DFT results

formula, symmetry, case, method, remark, "E(q = +5, Req of q = +4) − E(q = +5, Req of q = +5) [eV]", mean number of phonons emitted (Huang–Rhys factor) on relaxing in charge state +5 from the charge +4 geometry, effective harmonic phonon energy of the q = +5 potential energy curve in the +5/+4 configuration coordinate diagram [meV], "E(q = +4, Req of q = +5) − E(q = +4, Req of q = +4) [eV]", mean number of phonons emitted (Huang–Rhys factor) on relaxing in charge state +4 from the charge +5 geometry, effective harmonic phonon energy of the q = +4 potential energy curve in the +5/+4 configuration coordinate diagram [meV]
monoclinic HfO2, P21/c, "P on O's site, on the O site with 3 Hf neighbours at a mean 2.08 Å, net spin 0 μB at charge +5 and 1 μB at charge +4, in a metastable form at charge +4", DD-r2SCAN, it has rearranged away from the named sites; one charge is never the lowest (negative U); such values missed their lab check, 2.60, 48, 52, 1.44, 47, 26